With r²SCAN, we obtain for Y2MgAu4Si3 (space group P-4m2) a reflectance at 450 nm of 52 %, a reflectance at 550 nm of 49 %, a reflectance at 633 nm of 46 % and a reflectance at 650 nm of 47 %.
With r²SCAN, we obtain for TaZn2Al (space group P4/mmm) a reflectance at 450 nm of 50 %, a reflectance at 550 nm of 48 %, a reflectance at 633 nm of 46 % and a reflectance at 650 nm of 45 %.
Calculations on Y2MgGa2 (space group P4/mbm) with r²SCAN yield a reflectance at 450 nm of 46 %, a reflectance at 550 nm of 48 %, a reflectance at 633 nm of 44 % and a reflectance at 650 nm of 43 %.
Calculations on HfZr2Pd2 (space group P4/mbm) with r²SCAN yield a reflectance at 450 nm of 48 %, a reflectance at 550 nm of 57 %, a reflectance at 633 nm of 60 % and a reflectance at 650 nm of 62 %.
Calculations on Rh5AgGa4 (space group P4/mmm) with r²SCAN yield a reflectance at 450 nm of 50 %, a reflectance at 550 nm of 49 %, a reflectance at 633 nm of 51 % and a reflectance at 650 nm of 52 %.
With r²SCAN, we obtain for Ca2Rh5InAs2 (space group P4/mbm) a reflectance at 450 nm of 46 %, a reflectance at 550 nm of 54 %, a reflectance at 633 nm of 55 % and a reflectance at 650 nm of 55 %.
With r²SCAN, we obtain for Nb6PtSb (space group Pm-3) a reflectance at 450 nm of 61 %, a reflectance at 550 nm of 63 %, a reflectance at 633 nm of 66 % and a reflectance at 650 nm of 66 %.
Calculations on AgAuZn4 (space group F-43m) with r²SCAN yield a reflectance at 450 nm of 74 %, a reflectance at 550 nm of 71 %, a reflectance at 633 nm of 65 % and a reflectance at 650 nm of 65 %.
With r²SCAN, we obtain for Y2RuRhGa (space group Imm2) a reflectance at 450 nm of 51 %, a reflectance at 550 nm of 45 %, a reflectance at 633 nm of 50 % and a reflectance at 650 nm of 51 %.
With r²SCAN, we obtain for HfAgZn14 (space group Amm2) a reflectance at 450 nm of 72 %, a reflectance at 550 nm of 71 %, a reflectance at 633 nm of 71 % and a reflectance at 650 nm of 71 %.
Calculations on La4Zn2N (space group C2/m) with r²SCAN yield a reflectance at 450 nm of 51 %, a reflectance at 550 nm of 60 %, a reflectance at 633 nm of 63 % and a reflectance at 650 nm of 63 %.
With r2SCAN+rVV10, we obtain for PdGe2Te4 (space group R-3m) a reflectance at 450 nm of 54 %, a reflectance at 550 nm of 50 %, a reflectance at 633 nm of 56 % and a reflectance at 650 nm of 57 %.
Calculations on Rh4Pd2In2C (space group P4/mmm) with r²SCAN yield a reflectance at 450 nm of 57 %, a reflectance at 550 nm of 63 %, a reflectance at 633 nm of 67 % and a reflectance at 650 nm of 68 %.
Calculations on FeCoGe4 (space group I4/mcm) with r²SCAN yield a reflectance at 450 nm of 55 %, a reflectance at 550 nm of 58 %, a reflectance at 633 nm of 61 % and a reflectance at 650 nm of 61 %.
Calculations on ZnGa3Al12 (space group P4/mmm) with r²SCAN yield a reflectance at 450 nm of 91 %, a reflectance at 550 nm of 90 %, a reflectance at 633 nm of 89 % and a reflectance at 650 nm of 88 %.
Calculations on ScNiRu (space group Imma) with r²SCAN yield a reflectance at 450 nm of 63 %, a reflectance at 550 nm of 64 %, a reflectance at 633 nm of 65 % and a reflectance at 650 nm of 65 %.